Simulation summary

According to r²SCAN, Gd3Pt2SbY2 [I-42m, no. 121] (remark: the magnetic order is undecided) has a net magnetization of 2.84 μB per atom.
At the r²SCAN+rVV10 level, GeHfS6Sn(0001) [P312, no. 149] shows an ionisation energy I at the semilocal level of 6.78 eV and an electron affinity (semilocal DFT) of 5.94 eV.
According to HSE, Y2GeI2 [R3m] has a calculated smallest valence-to-conduction band separation at the same k-point of 0.84 eV.
At the r²SCAN+rVV10 level, BBa3BiO3 [P-42_1m, no. 113] shows a density of 5.75 g/cm³, an energy above the convex hull of competing phases of 44 meV/atom and a cohesive energy of 5.49 eV atom⁻¹.